Simulation summary

* gaseous Pt(CO)2(PMe3), name: dicarbonyl(trimethylphosphine)platinum: B2GP-PLYP-D3(BJ)//ωB97X-D3(BJ) (remark: not checked against measurements) VIE 7.85 eV, adiabatic ionisation potential (AIP) 7.06 eV, vertical electron affinity 0.39 eV, adiabatic electron affinity (EA_a) 0.59 eV, vertical detachment energy (VDE) of the anion 0.69 eV
* bare AlN(10-10), Al atom (in C4H10AlO; bonded to O and C, and to 2 N of the surface) of reacted AlMe2(OiPr) (split into C4H10AlO (on Al and N) and CH3 (on Al)), coverage 0.59 per nm²: r2SCAN ΔSCF on r2SCAN+rVV10 geometries (remark: not checked against measurements; other products may be lower) Al 2p3/2 core-level binding energy shift ΔE<sub>B</sub> referenced to Al bonded to O and 2 C in the free Al(CH3)2(OiPr) molecule -0.50 eV, initial-state part of the Al 2p3/2 shift (relative to Al bonded to O and 2 C in gaseous AlMe2(OiPr)) 1.02 eV, final-state effect on the Al 2p3/2 binding-energy shift with respect to Al bonded to O and 2 C in gaseous dimethylaluminum isopropoxide -1.52 eV
* amorphous In-Zn oxide (In:Zn = 5:1), In atom (bonded to 5 O at 2.04 to 2.23 Å), defect-free, quenched sample 4: HSE06 on r2SCAN geometries (remark: such values missed their lab check, which had only other elements; a learned potential made the glass; the sign means little, as η is near 1) ¹¹⁵In NQCC (C_Q) -348 MHz
* Ni(CO)<sub>4</sub> adsorbed on the CO-precovered Si-terminated NiSi<sub>2</sub>(111) surface (5.2 CO/nm²), A = 1.15 nm²: rev-vdW-DF2 net Bader charge of the adsorbate -0.03 e, Δφ on adsorption -0.11 eV, upper end of the adsorbate's harmonic vibrational spectrum 2097 cm-1
* Si(111) capped by a monolayer of Cl, one on each topmost Si, etch step Cl(g) → Cl (on the site's own Si), with the surface's Si-Si and Si-Si (the named bond) parted, and Si-Cl formed (the first reaction of Cl• near the Si-Si back bond of (*Si)2SiCl2; once the site has reacted with 1 Cl2), cell area 1.15 nm²: rev-vdW-DF2//r2SCAN+rVV10 (remark: r2SCAN+rVV10 missed its lab check on barriers; an adsorbed atom starts beneath the surface; another bond may react more easily; includes the strain of a crowded layer; semilocal DFT tends to lower or remove radicals' barriers; without the halogen atom's spin-orbit coupling) saddle-point energy relative to the separated reactants -0.35 eV
* gas-phase dissociative ionization e⁻ + As(NH2)(NHtBu)2 → As(NHtBu)2⁺ + NH2 + 2 e⁻: r2SCAN-D4//ωB97X-D3(BJ) (remark: not checked against measurements) thermodynamic threshold energy at 0 K 8.26 eV
* BAs (F-43m) at 3.12% Te occupancy of the As site (1.1×10²¹ Te atoms per cm³), periodic neutral impurities, r2SCAN lattice of the undoped host, spin-orbit coupling neglected: r²SCAN (remark: not checked against measurements) number of free electrons per dopant atom 1
* C (Fd-3m), S on C's site next to interstitial H, net spin 1 μB at charge 0 and 0 μB at charge -1: HISS (remark: such values missed their lab check) E<sub>opt</sub> (vertical), electron photoionization to the conduction band from charge -1 0.49 eV, vertical emission energy for radiative capture of a hole by the defect in charge state -1 5.53 eV
* gas-phase silylation MoO2(acac)2 + SiHCl3 → MoO2(SiCl3)(acac) + Hacac, Hacac: acetylacetone (enol), acac: acetylacetonate: transition-state theory with Eckart tunneling on ωB97M-V//ωB97X-D3(BJ) (remark: not checked against measurements; a far lower saddle may exist; another path may be far faster) log10 of the fraction of collisions leading to reaction at 100 °C (high-pressure limit) -33.9, log10 of the fraction of collisions leading to reaction at 200 °C (high-pressure limit) -28.2, log10 of the fraction of collisions leading to reaction at 300 °C (high-pressure limit) -24.4, log10 of the fraction of collisions leading to reaction at 400 °C (high-pressure limit) -21.7
* (Bi, Li) co-doped SrHfO<sub>3</sub> perovskite (1 Bi and 1 Li on Sr sites per 8 f.u.), cell relaxed to zero stress, most favorable configuration found, in space group Pm, pseudocubic coordinate system with a ≤ b ≤ c: LDA (remark: not checked against measurements) lattice constant a 4.012 Å, lattice constant b 4.020 Å, unit-cell edge length c 4.042 Å, V/f.u. 65.19 Å3, mean bridging-anion bond angle between neighbouring octahedra 153.5 deg, maximum absolute deviation of the lattice angles α, β, γ from 90° 0.8 deg
* Al<sub>2</sub>SbAs (P-4m2, tetragonal), Co<sub>Al</sub>, ordered alloy: r2SCAN+rVV10 shortest Co–As separation, defect charge 0 2.39 Å, Co displacement from the ideal lattice site, charge state 0 0.07 Å, shortest Co–As separation, defect charge -1 2.41 Å, Co displacement from the ideal lattice site, charge state -1 0.04 Å
* fluorine-doped 2H-MoS<sub>2</sub> (P63/mmc) at a doping level of 7.7×10²⁰ atoms/cm³ (2.08% S-site substitution), bulk layered host, neutral dopants in periodic supercell geometry, lattice held at undoped r2SCAN+rVV10 values, site sym. m, w/o SOC: LAK on r2SCAN+rVV10 geometries (remark: not checked against measurements; another form is close in energy, and other methods may prefer it) proportion of the CBM wavefunction residing on F 0.5 %, minority-minus-majority spin splitting of the conduction band minimum (CBM) 0.004 eV
* amorphous Al2O3 on amorphous InGaZnO4, O atom (bonded to 3 Ga at 1.87 to 1.95 Å; 3.5 Å from the defect's centre; 3.9 Å into the amorphous InGaZnO4 from the interface) at N on O's site with added H (charge 0; 0.7 Å into the amorphous InGaZnO4 from the interface) in a stack: r2SCAN ΔSCF on HSE06 geometries (remark: atoms' shifts narrowly missed their lab check; one small model of the interface; includes a wider rearrangement of the stack) ΔBE(O 1s) vs. the interior mean of defect-free amorphous InGaZnO<sub>4</sub> 0.50 eV
* h-BN, Al<sub>B</sub>-B<sub>N</sub>, at the measured lattice, charge -1, spin 1/2, about Cs symmetry, nucleus: N with 3 B at 1.42 to 1.53 Å, 2.62 Å from the atom with the most spin, mean of 2 alike: HSE p-orbital spin population in the atom's PAW sphere 0.015 electrons
* alpha-quartz SiO<sub>2</sub> (P3<sub>2</sub>21, trigonal), Al<sub>Si</sub>-Sn<sub>Si</sub>, spin magnetic moments of 1 and 0 μB in charge states 0 and -1, respectively: HISS (remark: the pair isn't bound at some charges; such values missed their lab check) E<sub>em</sub> for electron capture at q = 0 (vertical, if radiative) 5.28 eV, E<sub>opt</sub> (vertical), electron photoionization to the conduction band from charge -1 8.15 eV, vertical emission energy for radiative capture of a hole by the defect in charge state -1 0.82 eV, vertical absorption energy for exciting a valence band electron to the defect at charge 0 3.69 eV
* anatase TiO<sub>2</sub> (I4<sub>1</sub>/amd, tetragonal), Ni<sub>Ti</sub>, charge +2, spin 1, about C2 symmetry, nucleus: Ti with 6 O at 1.81 to 2.16 Å, 2.16 Å from the atom with the most spin, mean of 2 alike: PBEsol on HSE06 geometries (remark: a lower, rearranged state exists) spin density integrated over the atom's Voronoi cell -0.013 electrons
* p-OSG (SiCOH) with 2 CH3 per 3 Si (cell composition Si<sub>27</sub>C<sub>18</sub>O<sub>45</sub>H<sub>54</sub>), reaction Si-CH3 + CH3OH → Si-OCH3 + CH4 of one molecule with one Si-CH3 bond, minimum from a search over such bonds: rev-vdW-DF2 on r2SCAN+rVV10 geometries (remark: the same calculation in r2SCAN+rVV10 missed its lab check on reaction energies; the glass is a bond-switching model) ΔE<sub>r</sub> (free gas + empty glass → reacted glass + free gaseous byproduct, < 0 if favorable) -1.18 eV
* SiH(NH<sub>2</sub>)<sub>2</sub>(SiH<sub>3</sub>) + H<sub>2</sub>O<sub>2</sub> → SiH(NH<sub>2</sub>)<sub>2</sub>(OSiH<sub>3</sub>) + H<sub>2</sub>O (in water), un-ionized molecules at 1 M in pure water, without explicit solvation: LC-ωPBE-D3(BJ)/SMD//B3LYP-D4 (remark: checked against only a few measurements) reaction free energy at 25 °C -532.3 kJ/mol
* baddeleyite-type HfO<sub>2</sub>, In<sub>Hf</sub>-Cu<sub>i</sub>, charge +1, spin 1/2, about C1 symmetry, nucleus: Hf with 7 O at 2.05 to 2.22 Å and 1 Cu at 2.58 Å, 2.58 Å from the atom with the most spin: r2SCAN on HSE06 geometries (remark: hardly checked against measurements for such a metal; the isotropic part lacks core polarization) ¹⁷⁷Hf Fermi contact hyperfine interaction -5.68 MHz, ¹⁷⁷Hf dipolar HFC A<sub>dip</sub> (A∥ = A<sub>iso</sub> + 2A_dip) -0.30 MHz
* monoclinic Ga<sub>2</sub>O<sub>3</sub>, C<sub>O</sub>-Sn<sub>Ga</sub>, charge 0, spin 1/2, on the Ga site with 6 O at a mean 2.00 Å and the O site with 3 Ga at a mean 1.87 Å, about Cs symmetry, nucleus: Ga with 6 O at 1.95 to 2.11 Å, 3.36 Å from the atom with the most spin: PBEsol on HSE06 geometries (remark: this charge is never the stable one) ⁶⁹Ga quadrupole coupling constant 12.9 MHz, spin density integrated over the atom's Voronoi cell 0.000 electrons
* Si-Ge bond oxidation by H<sub>2</sub>O<sub>2</sub> + HF in water (SiGe, cluster model Si(OH)<sub>3</sub>-GeH<sub>3</sub>), +3 explicit H2O, [preassociated etchant] = 1 M, stepwise oxidation: ωB97M-V/SMD//B3LYP-D4 (remark: this method missed its lab check) electronic energy change on forming the reactant complex from the isolated reactants -45.5 kJ/mol, ΔE<sub>elec</sub> of TS1 (Si–O formation, H transfer) vs. separated reactants 4.4 kJ/mol, electronic energy of the intermediate adduct with respect to the isolated reactants 8.4 kJ/mol, electronic energy of the second transition state relative to the separated reactants (Ge-O forms, Si-Ge breaks, O-O breaks and 3 H transfers) 45.3 kJ/mol, electronic energy of the product complex relative to the isolated reactants -546.3 kJ/mol
* CH3CHI adsorbed on Ru(0001) precovered with 1.3 dmpd per nm², 1.59 nm² cell, dmpd: 2,4-dimethylpentadienyl: rev-vdW-DF2 net Bader charge of the adsorbate -0.17 e, Δφ on adsorption -0.15 eV, upper end of the adsorbate's harmonic vibrational spectrum 2957 cm-1
* otherwise H-covered Si(001)-2×1, with its top layer of Ge, reaction SnH2* → Sn* + H2(g) (elimination from an adsorbed fragment; the group's H leaves with one of its own H atoms) bridging the two atoms of one dimer (Ge and Ge), simulation cell of area 2.36 nm²: RPBE//r2SCAN+rVV10 (remark: not checked against measurements) reaction energy ΔE with the products at infinite separation -0.20 eV
* sublimation Cu2(C6H6F9O3P)4(O2CCF3)2(s) → Cu2(C6H6F9O3P)4(O2CCF3)2(g) (C6H6F9O3P has SMILES FC(F)(F)COP(OCC(F)(F)F)OCC(F)(F)F), molecular solid with P21/c symmetry, 2-formula-unit primitive cell, idealized ordered version of a disordered crystal: r2SCAN+rVV10//rev-vdW-DF2 (remark: the same calculation in rev-vdW-DF2 missed its lab check on differences between like compounds) static-lattice sublimation energy 279.9 kJ/mol, subl. enthalpy (298 K) 274.1 kJ/mol